r2SCAN run on TlAuI2 in C2/m, -1% uniaxial strain along [001] finished: volume = 42.4 Å³/atom
PET-OMat-S (machine-learned potential) run on orthorhombic HfRh2Zn in #71 finished: volume = 15.4 Å³/atom
r2SCAN run on trigonal InGa4BP6 in #156 finished: lattice constant a = 3.809 Å, lattice constant c = 18.82 Å, density = 4.145 g/cm³, mean distance to the nearest neighbour = 2.281 Å
r2SCAN run on trigonal Y2ZrN3 in #164 finished: lowest optical phonon at the zone centre (negative if imaginary) = 130.4 cm⁻¹
LDA run on rhombohedral InAl3N3As in #160 finished: volume = 13.9 Å³/atom
r²SCAN+SOC run on CuAg in Pmmn (remark: without LO-TO splitting) finished: highest zone-center phonon frequency = 200 cm-1
r2SCAN run on Pt2Te in P63/mmc, +1.5% uniaxial strain along [1-100] finished: lowest optical phonon at the zone centre (negative if imaginary) = 50.08 cm⁻¹
WC run on LaIrCo2 in C2/m finished: net magnetic moment = 0.49 μB/atom
GW (G0W0@r²SCAN) run on monoclinic MgH4O2Br2 in #12 finished: calculated smallest direct gap = 7.659 eV
r²SCAN+D3(BJ) run on orthorhombic Sc3VO4Br4 in #42, under 1.5 GPa finished: lowest optical phonon at the zone centre (negative if imaginary) = 55.80 cm⁻¹
HSE06 run on orthorhombic Sr2CdSb2 in #36 finished: calculated smallest direct gap = 1.274 eV
HSEsol+SOC run on monoclinic BaHfP2 in #12 finished: density of states within about 0.4 eV of the Fermi level = 0.117 states/eV per atom
HSE06 run on monoclinic Ca6Te2Se3 in #12 finished: density = 3.631 g/cm³, mean distance to the nearest neighbour = 2.999 Å, lattice constant a = 7.478 Å, lattice constant b = 12.83 Å, lattice constant c = 7.432 Å, β of the conventional cell = 110.0 °
PBEsol run on tetragonal Ti3CuRh2 in #123 finished: lowest optical phonon at the zone centre (negative if imaginary) = 91.74 cm⁻¹
WC run on lonsdaleite-type Sn, -1.5% biaxial strain in (0001), no Poisson relaxation finished: density of states within about 0.2 eV of the Fermi level = 0.039 states/eV per atom, energy relative to the unstrained cell = 5.489 meV/atom, mean in-plane stress, positive in tension = -1.714 GPa
PBEsol run on trigonal Ba3SrTa2O9 in #164, +2% biaxial strain in (0001), no Poisson relaxation finished: lowest optical phonon at the zone centre (negative if imaginary) = -99.61 cm⁻¹, mean electronic relative permittivity = 4.381, long-wavelength refractive index (mean over directions) = 2.093, birefringence (extraordinary less ordinary index) = -0.091
PBEsol run on trigonal GeSi2 in #164, -3% isotropic strain within the (0001) plane (remark: without LO-TO splitting) finished: highest zone-center phonon frequency = 517 cm-1
r2SCAN run on monoclinic ordered Sn0.75Ge0.25 in #12 finished: calculated band gap = 0.00 eV
MACE-MPA-0 (machine-learned potential) run on monoclinic ordered Sn0.375Ge0.625 in #8, +1% isotropic strain within the (001) plane (remark: without LO-TO splitting) finished: highest zone-center phonon frequency = 222 cm-1
PBEsol run on rhombohedral CsNaLiLaI6 in #146 finished: bulk modulus = 12 GPa
PET-OMat-S (machine-learned potential) run on monoclinic In2SiBi2 in #12 (remark: without LO-TO splitting) finished: highest zone-center phonon frequency = 180 cm-1
r2SCAN run on orthorhombic CaLaNi in #63 finished: formation energy = -0.18 eV/atom
r2SCAN run on monoclinic K2GaAlO4 in #10 finished: lowest optical phonon at the zone centre (negative if imaginary) = 131.1 cm⁻¹
WC run on TiHgSe2 in R3m finished: density of states within about 0.2 eV of the Fermi level = 0.268 states/eV per atom, mean Fermi velocity = 3.926 10⁵ m/s